CdHg₃Te₅Zn (Imm2) was studied in Stillinger-Weber (force field), where its bulk modulus equals 44 GPa.
Within HSE, a neutral Tl interstitial in BaIO₆Tl (P312) (supercell of 27 atoms) is found to have a calculated widest gap near the Fermi level of 0.925 eV, a calculated gap between filled and empty levels of 0.925 eV, a net spin moment of the cell of 1 μB and a largest spin moment on one atom of 0.219 μB.
Within r²SCAN, the (11-20) surface of GaInP₂ (P3m1) (6.0 Å thick layer) is found to have a mean distance to the nearest neighbour of 2.381 Å, a distance between the film's outermost nuclei of 4.537 Å and a shortest distance between two atoms of 2.298 Å.
The (110) surface of CoGa₂Ir (P4/mmm) (8.3 Å thick layer) was studied in r²SCAN, where its work function equals 4.87 eV.